| Compound | Space group | Case | Functional | Remark | Result |
|---|---|---|---|---|---|
| δ-TaN | Fm-3m | - | r2SCAN meta-GGA | - | total magnetic moment per atom 0.00 μB per atom |
| α-P4S3 | Pnma, No. 62 | O in an interstitial position (O_{i}) | the study of a defect in DD-RSH-CAM (with r2SCAN+rVV10's lattice and size correction) | - | E_C − E_D (DD-RSH-CAM) 3.39 eV; E_A − E_VBM of the defect (DD-RSH-CAM) 3.72 eV; deepest defect level from the nearest band edge (DD-RSH-CAM) 0.80 eV |
| scandium hafnium antimonide Sc3Hf2Sb3 | Pnma, No. 62 | - | r2SCAN+rVV10 | - | formation enthalpy -0.84 eV/atom |
| L12 Pt3Fe | Pm-3m, No. 221 | - | r2SCAN meta-GGA | - | elastic shear modulus 96 GPa; Young's modulus E 255 GPa |
| ordered Zr0.9375Ti0.0625O2 | P1, No. 1 | - | r2SCAN meta-GGA | - | bulk modulus B_0 186 GPa |
| Ba2Cu2HfSe5 | C2/m | (10-1) surface | r2SCAN+rVV10 | - | surface energy 0.43 J/m^2 |
| rubidium cerium oxide Rb2CeO3 | C2/m, No. 12 | - | HSE06 hybrid DFT | - | calculated energy band gap 4.02 eV |
| calcium copper oxide CaCu2O4 | I41/a, No. 88 | - | DD-r2SCANH with spin-orbit coupling | - | calculated energy band gap 2.07 eV |
| La2Zr2N3 | C2/m | - | r2SCAN meta-GGA | - | ρ 6.73 g/cm3; signed distance to the hull of all other phases (positive above) 67 meV atom⁻¹; cohesive energy (E_coh) 6.30 eV/atom; total DOS at the Fermi energy 0.36 per eV per atom |
| AgCu2PTe4 | I-42m | (114) surface | r2SCAN+rVV10 | - | surface energy 0.50 J/m^2 |
| (0 0 1) intermetallic Sc5MgCo4 surface | P4/mmm, No. 123 | - | r2SCAN meta-GGA | on the Sc side of (001), C next to Sc, H to Co and Sc | DFT-r2SCAN energy of side-by-side CH4 dissociation products -0.74 eV |
| Sc3AsTe2 | C2/m | - | r2SCAN meta-GGA | - | ρ 5.40 g/cm3; signed distance to the hull of all other phases (positive above) 41 meV atom⁻¹; cohesive energy (E_coh) 4.69 eV/atom; total DOS at the Fermi energy 0.58 per eV per atom |